Computed values

With r²SCAN+rVV10, we obtain for monoclinic Y6SiP2Te3 in C2/m an orbital-resolved DOS at E_F for Y 4d (eV⁻¹ per Y atom) of 0.54, an orbital-resolved DOS at E_F for Si 3p (eV⁻¹ per Si atom) of 0.11, an orbital-resolved DOS at E_F for P 3p (eV⁻¹ per P atom) of 0.056, an orbital-resolved DOS at E_F for Te 5s (eV⁻¹ per Te atom) of 0.003 and an orbital-resolved DOS at E_F for Te 5p (eV⁻¹ per Te atom) of 0.080. With r2SCAN, we obtain for TaRuPt2 in I4/mmm a computed band gap in the presence of spin-orbit coupling of 0.00 eV. Calculations on La2Ni6B in R-3m with r2SCAN yield a per-atom electron population of the occupied La(5d) states of 2.6, an occupied La 5d band center relative to the Fermi level of -3.29 eV, a per-atom electron population of the occupied La(4f) states of 0.3, an occupied La 4f band center relative to the Fermi level of -2.28 eV, a per-atom electron population of the occupied Ni(3d) states of 8.9 and an occupied Ni 3d band center relative to the Fermi level of -2.18 eV. Calculations on monoclinic Ag2ZnCoF6 in P21/c with r²SCAN+U yield a hull distance of 0.0 meV atom⁻¹ and a D_calc of 6.04 g/cm3.